Calculated properties

r2SCAN+rVV10 run on hydroxylated α-cristobalite SiO2(101) (single silanols, 4.9 OH/nm²), band of the symmetric C-H stretch of CH3 bonded to C (2 modes per cell) at the reacting site after the step O-H* + Ru(EtCp)(dmpd) → O-Ru(dmpd)* + EtCpH (dmpd = 2,4-dimethylpentadienyl), in-plane cell area of 1.6 nm² (remark: the product may have lower forms) finished: average length of the bonds undergoing the stretching vibration = 1.094 angstrom, Cartesian force constant of the bonded pair projected onto the bond axis = 29.5 eV/Å²